Simulation summary

r2SCAN predicts that AgSbF4 (P4/mmm, #123) has a volume of 14.5 A^3/atom.